DFT results

trigonal MgIn<sub>2</sub>HfO<sub>6</sub> (P-3m1, No. 164), ε_[11-20] = +2.25%, uniaxial by r²SCAN (remark: doubtful) → hole mass (harmonic mean over directions) 1.958 m_e
tetragonal NaCuO (P4/mmm, No. 123) by LDA (remark: doubtful) → hole mass (harmonic mean over directions) 1.918 m_e
RuSe2 (Pnnm) by PBEsol → hole mass (harmonic mean over directions) 0.653 m_e
monoclinic HgBe<sub>3</sub>S<sub>4</sub> (Pm, No. 6), under 4.5 GPa by PBE → hole mass (harmonic mean over directions) 0.601 m_e
AlInGa4P4As2 (Cm) by PBEsol → hole mass (harmonic mean over directions) 0.198 m_e
tetragonal LaYAl<sub>2</sub>O<sub>6</sub> (P4/mmm, No. 123) by PBEsol (remark: doubtful) → hole mass (harmonic mean over directions) 0.838 m_e
orthorhombic BaMgTe<sub>2</sub>O<sub>7</sub> (Ama2, No. 40), ε_[100] = -1.5%, uniaxial by PBEsol → hole mass (harmonic mean over directions) 1.564 m_e
In3Ga2P4As (R3m), at 8 GPa by PBE+D3 → hole mass (harmonic mean over directions) 0.175 m_e
hexagonal gallium nitride by r2SCAN+D3(BJ)-ATM → hole mass (harmonic mean over directions) 0.439 m_e [experiment: hole mass 0.8 m_e (wurtzite, approximate)]
α-aluminum fluoride (R-3c, No. 167), under 6 GPa by WC (remark: doubtful) → hole mass (harmonic mean over directions) 5.091 m_e
Sr2HfTiO6 (Amm2), -2.4% biaxial strain in the (001) plane, other dimensions held by PBEsol (remark: doubtful) → hole mass (harmonic mean over directions) 1.305 m_e
NaCl-type strontium telluride, under biaxial strain of +3% in the (001) plane by WC → hole mass (harmonic mean over directions) 0.342 m_e